Simulation summary

crystal & system & theory & remark & highest harmonic wavenumber of H [cm-1] & Bader charge of H [e] \\
\hline
a-In-Hf-Zn-O (In:Hf:Zn = 3:1:2) containing an H_i defect & net charge -1, bond lengths: H-Zn 1.66 Å, H-In 2.03/2.04 Å, closest H-O contact: 2.39 Å & DFT-r2SCAN & a learned potential made the glass; this method's wavenumbers just missed their lab check & 1427 & -0.44 \\